Simulation summary

With AM05, we obtain for TaNbO5 [Pmc2_1] (+0.75% axial strain in the [010] direction) (remark: doubtful) a mh* (harmonic average over directions) of 5.046 m_e.

With GGA-PBE, we obtain for Ca2AuInO4 [P4/mmm] a theoretical band gap of 0.00 eV.

With GGA-PBEsol, we obtain for Ti3W2Al11 [P4mm] a V/N of 15.2 Å³ per atom.

With GGA-PBE, we obtain for face-centered cubic Ta an average DOS within approximately ±0.2 eV of the Fermi level of 1.222 states/eV per atom and an average Fermi velocity of 5.540 10⁵ m/s.